DFT results

| compound | case | theory | result |
|---|---|---|---|
| a 3-atom Bi cluster on Si(111), with one CH3 on each top Si atom | lowest heaped or upright form | r²SCAN+rVV10 | smallest Bi-Bi separation within the cluster 2.86 Å; closest contact with a surface H atom 3.27 Å; Bader net charge on the supported cluster (positive = electron-deficient) 0.04 e; sum of the Hirshfeld spin moments of the cluster atoms 1.0 Bohr magnetons; adhesion energy from a single-point free-cluster reference at the supported geometry (positive if bound) 0.33 eV |
| Bi_2/MgO(100) (clean surface) | minimum-energy surface-parallel geometry | r²SCAN+rVV10 | smallest Bi-Bi separation within the cluster 2.66 Å; closest contact with a surface O atom 2.66 Å; Bader net charge on the supported cluster (positive = electron-deficient) -0.08 e; sum of the Hirshfeld spin moments of the cluster atoms 0.0 Bohr magnetons; adhesion energy from a single-point free-cluster reference at the supported geometry (positive if bound) 0.66 eV |